[ωB97X-D3(BJ)] gas-phase abstraction Mo(PhMe)2 + OH → Mo(cyclo[C(CH2)CHCHCHCHCH])(PhMe) + H2O: Hirshfeld charge on the Mo in the first product = 0.39 e, O-H distance (new bond in the second product) = 0.96 Å, O-H Mayer bond order (new bond in the second product) = 1.00, Hirshfeld charge on the O in the second product = -0.33 e